{"formula": "α-cristobalite SiO2(101) with 4.9 single silanols per nm²", "case": "reaction O-InMe2* + glycol → O-InMe(OCH2CH2OH)* + CH4 (co-reactant's ligand exchange; following O-H* + InMe3 → O-InMe2* + CH4; the grafted In is bonded to one O and one OH of the surface), 1.63 nm² cell", "xc": "rev-vdW-DF2//r2SCAN+rVV10", "remark": "r2SCAN+rVV10 missed its lab check on barriers", "Ea (from the adsorbed state) [eV]": 1.15, "barrier height measured from the separated reactants [eV]": 0.03, "reverse activation energy relative to the adsorbed products [eV]": 1.15}
{"formula": "clean Ge(001)-2×1", "case": "reaction Si2H6(g) → Si2H5* + H* (dissociative adsorption) at neighbouring atoms of two dimers in one row (bare Ge and bare Ge), 2.56 nm² cell", "xc": "r2SCAN+rVV10", "remark": "this method missed its lab check on barriers", "activation barrier from the adsorbed state [eV]": 0.45, "ETS − E(separated reactants) [eV]": -0.10, "reverse barrier [eV]": 1.39, "energetic span of the reaction path (largest rise from any state to a later one) [eV]": 0.45}